Relaxed structures from a DFT study of Ti on W's site in free-standing monolayer WS2 (2H) under 2% biaxial compression

They can include metastable forms and reference structures, such as a clean host or a free molecule. Learned potentials proposed many of the starting structures, and made any amorphous part.

A slab (S72TiW35, net moment 2 μB), relaxed in rev-vdW-DF2:
108
Lattice="18.6587 0 0 -9.3293 16.1589 0 0 0 19" pbc="T T F"
S -0.002 1.81 7.914
S 3.118 1.8 7.898
S 6.224 1.795 7.902
S 9.329 1.796 7.901
S 12.439 1.796 7.902
S 15.558 1.791 7.911
S -1.556 4.509 7.896
S 1.559 4.495 7.904
S 4.667 4.493 7.902
S 7.777 4.49 7.901
S 10.885 4.489 7.902
S 13.993 4.489 7.901
S -3.11 7.185 7.901
S 0.001 7.188 7.9
S 3.11 7.186 7.899
S 6.22 7.182 7.901
S 9.33 7.182 7.902
S 12.439 7.182 7.9
S -4.662 9.873 7.902
S -1.553 9.876 7.899
S 1.553 9.874 7.9
S 4.66 9.871 7.9
S 7.775 9.875 7.903
S 10.884 9.874 7.901
S -6.202 12.557 7.896
S -3.104 12.566 7.9
S -0.002 12.566 7.9
S 3.101 12.563 7.901
S 6.2 12.553 7.894
S 9.33 12.579 7.911
S -7.762 15.251 7.914
S -4.656 15.261 7.905
S -1.551 15.259 7.899
S 1.549 15.259 7.9
S 4.642 15.251 7.894
S 7.76 15.252 7.933
Ti 0.036 0.02 9.5
W 3.119 0.013 9.5
W 9.328 -0.001 9.5
W -1.552 2.729 9.5
W 1.57 2.694 9.5
W 4.669 2.696 9.5
W 7.777 2.695 9.5
W 10.884 2.692 9.5
W 13.998 2.693 9.5
W -3.113 5.391 9.5
W 0 5.396 9.5
W 3.113 5.397 9.5
W 6.223 5.387 9.5
W 9.33 5.387 9.5
W 12.44 5.388 9.5
W -4.665 8.079 9.5
W -1.554 8.084 9.5
W 1.556 8.081 9.5
W 4.663 8.078 9.5
W 7.774 8.08 9.5
W 10.886 8.079 9.5
W -6.217 10.768 9.5
W -3.106 10.771 9.5
W -0.001 10.772 9.5
W 3.105 10.769 9.5
W 6.213 10.766 9.5
W 9.331 10.776 9.5
W 7.737 13.444 9.5
W -7.741 13.45 9.5
W -4.656 13.46 9.5
W -1.553 13.466 9.5
W 1.55 13.463 9.5
W 4.655 13.46 9.5
W 6.182 16.138 9.5
W -3.099 16.156 9.5
W 3.101 16.157 9.5
S -0.002 1.811 11.086
S 3.118 1.8 11.103
S 6.224 1.795 11.098
S 9.33 1.796 11.099
S 12.439 1.796 11.097
S 15.558 1.791 11.089
S -1.556 4.509 11.104
S 1.559 4.495 11.095
S 4.667 4.493 11.098
S 7.777 4.49 11.099
S 10.885 4.488 11.098
S 13.993 4.489 11.098
S -3.11 7.185 11.098
S 0.001 7.188 11.1
S 3.11 7.186 11.101
S 6.22 7.182 11.099
S 9.33 7.182 11.098
S 12.44 7.182 11.1
S -4.662 9.873 11.098
S -1.553 9.876 11.1
S 1.553 9.874 11.1
S 4.66 9.871 11.1
S 7.775 9.875 11.098
S 10.884 9.874 11.099
S -6.202 12.557 11.104
S -3.104 12.566 11.1
S -0.002 12.566 11.1
S 3.101 12.563 11.099
S 6.199 12.553 11.106
S 9.33 12.579 11.089
S -7.762 15.251 11.086
S -4.656 15.261 11.096
S -1.551 15.259 11.101
S 1.549 15.259 11.099
S 4.642 15.251 11.106
S 7.759 15.253 11.066

A slab (S72TiW35, charge -1, net moment 1 μB), relaxed in rev-vdW-DF2:
108
Lattice="18.6587 0 0 -9.3293 16.1589 0 0 0 19" pbc="T T F"
S 0 1.804 7.922
S 3.114 1.796 7.901
S 6.222 1.795 7.902
S 9.33 1.794 7.902
S 12.443 1.794 7.903
S 15.566 1.786 7.917
S -1.554 4.51 7.893
S 1.558 4.496 7.9
S 4.665 4.49 7.903
S 7.775 4.488 7.902
S 10.886 4.487 7.903
S 13.997 4.486 7.903
S -3.109 7.186 7.902
S 0.001 7.188 7.901
S 3.109 7.186 7.9
S 6.219 7.182 7.903
S 9.33 7.181 7.902
S 12.441 7.182 7.902
S -4.663 9.876 7.901
S -1.555 9.877 7.9
S 1.553 9.876 7.901
S 4.661 9.873 7.9
S 7.773 9.874 7.903
S 10.886 9.873 7.902
S -6.219 12.568 7.903
S -3.109 12.567 7.901
S -0.002 12.567 7.901
S 3.105 12.564 7.901
S 6.215 12.562 7.901
S 9.331 12.564 7.901
S 4.647 15.25 7.893
S -7.771 15.259 7.896
S -4.664 15.261 7.903
S -1.555 15.259 7.901
S 1.551 15.259 7.903
S 7.767 15.257 7.922
W 3.114 0.007 9.5
W -1.542 2.736 9.5
W 1.567 2.702 9.5
W 4.667 2.693 9.5
W 7.776 2.693 9.5
W 10.886 2.69 9.5
W 14 2.69 9.5
W -3.109 5.391 9.5
W 0 5.395 9.5
W 3.109 5.395 9.5
W 6.22 5.387 9.5
W 9.33 5.386 9.5
W 12.443 5.386 9.5
W -4.664 8.082 9.5
W -1.553 8.085 9.5
W 1.556 8.083 9.5
W 4.662 8.081 9.5
W 7.774 8.079 9.5
W 10.886 8.078 9.5
W -6.216 10.771 9.5
W -3.108 10.773 9.5
W -0.001 10.773 9.5
W 3.107 10.77 9.5
W 6.212 10.768 9.5
W 9.33 10.771 9.5
W -4.661 13.464 9.5
W -1.554 13.464 9.5
W 1.551 13.462 9.5
W 4.657 13.461 9.5
W 7.773 13.45 9.5
W 10.88 13.458 9.5
Ti -9.285 16.133 9.499
W 6.19 16.126 9.5
W -3.107 16.156 9.5
W -0.002 16.157 9.5
W 3.106 16.156 9.5
S 0 1.804 11.077
S 3.114 1.796 11.098
S 6.222 1.795 11.097
S 9.33 1.794 11.098
S 12.443 1.794 11.098
S 15.566 1.786 11.083
S -1.554 4.51 11.107
S 1.558 4.496 11.099
S 4.664 4.49 11.096
S 7.775 4.488 11.097
S 10.886 4.487 11.096
S 13.997 4.486 11.097
S -3.109 7.186 11.098
S 0.001 7.188 11.099
S 3.109 7.186 11.1
S 6.219 7.182 11.097
S 9.33 7.181 11.098
S 12.441 7.182 11.098
S -4.663 9.876 11.099
S -1.555 9.877 11.099
S 1.553 9.876 11.099
S 4.661 9.873 11.1
S 7.773 9.874 11.097
S 10.886 9.873 11.098
S -6.219 12.568 11.097
S -3.109 12.568 11.099
S -0.002 12.567 11.099
S 3.105 12.564 11.099
S 6.215 12.562 11.099
S 9.331 12.564 11.099
S 4.647 15.25 11.107
S -7.772 15.26 11.104
S -4.664 15.261 11.097
S -1.555 15.259 11.099
S 1.551 15.259 11.098
S 7.767 15.257 11.077

A slab (S72TiW35, charge -2), relaxed in rev-vdW-DF2:
108
Lattice="18.6587 0 0 -9.3293 16.1589 0 0 0 19" pbc="T T F"
S 0 1.795 7.908
S 3.106 1.792 7.906
S 6.218 1.793 7.903
S 9.33 1.793 7.903
S 12.441 1.793 7.904
S 15.553 1.792 7.907
S -1.553 4.493 7.898
S 1.553 4.493 7.898
S 4.661 4.488 7.903
S 7.773 4.488 7.903
S 10.886 4.488 7.903
S 13.997 4.488 7.903
S -3.108 7.184 7.901
S 0 7.185 7.901
S 3.107 7.184 7.901
S 6.217 7.183 7.903
S 9.329 7.183 7.903
S 12.441 7.183 7.903
S -4.662 9.876 7.901
S -1.553 9.876 7.901
S 1.554 9.876 7.901
S 4.662 9.876 7.902
S 7.773 9.878 7.903
S 10.885 9.878 7.903
S -6.215 12.567 7.899
S -3.107 12.566 7.901
S 0 12.566 7.901
S 3.107 12.567 7.901
S 6.215 12.568 7.899
S 9.329 12.573 7.907
S -7.774 15.261 7.909
S -4.662 15.257 7.898
S -1.554 15.258 7.901
S 1.555 15.258 7.902
S 4.662 15.258 7.9
S 7.774 15.261 7.909
Ti 0 0 9.5
W -1.555 2.705 9.5
W 1.556 2.705 9.499
W 4.663 2.692 9.499
W 7.774 2.691 9.5
W 10.885 2.691 9.5
W 13.996 2.692 9.5
W -3.105 5.391 9.5
W 0 5.392 9.5
W 3.105 5.391 9.499
W 6.217 5.387 9.499
W 9.329 5.386 9.5
W 12.441 5.387 9.5
W -4.662 8.082 9.499
W -1.554 8.083 9.5
W 1.553 8.083 9.5
W 4.661 8.081 9.5
W 7.772 8.081 9.5
W 10.886 8.081 9.5
W -6.214 10.774 9.5
W -3.106 10.772 9.5
W 0 10.773 9.5
W 3.106 10.772 9.5
W 6.213 10.774 9.5
W 9.329 10.775 9.5
W -7.765 13.46 9.5
W -4.659 13.463 9.5
W -1.552 13.463 9.5
W 1.553 13.463 9.5
W 4.66 13.463 9.5
W 7.765 13.459 9.5
W -6.209 16.153 9.5
W -3.108 16.153 9.5
W 0 16.155 9.5
W 3.108 16.153 9.5
W 6.209 16.153 9.5
S 0 1.795 11.091
S 3.105 1.793 11.092
S 6.218 1.793 11.096
S 9.329 1.793 11.097
S 12.441 1.793 11.097
S 15.554 1.793 11.093
S -1.553 4.493 11.1
S 1.553 4.492 11.1
S 4.661 4.488 11.096
S 7.773 4.488 11.096
S 10.885 4.488 11.096
S 13.997 4.489 11.096
S -3.108 7.184 11.098
S 0 7.185 11.098
S 3.107 7.183 11.098
S 6.217 7.183 11.096
S 9.329 7.183 11.096
S 12.441 7.183 11.096
S -4.662 9.876 11.098
S -1.553 9.876 11.099
S 1.554 9.875 11.099
S 4.662 9.876 11.098
S 7.773 9.878 11.097
S 10.885 9.878 11.096
S -6.215 12.568 11.101
S -3.107 12.566 11.099
S 0 12.566 11.099
S 3.107 12.566 11.099
S 6.215 12.568 11.101
S 9.329 12.573 11.093
S -7.774 15.261 11.091
S -4.662 15.258 11.101
S -1.554 15.258 11.098
S 1.554 15.258 11.098
S 4.662 15.258 11.102
S 7.775 15.261 11.092
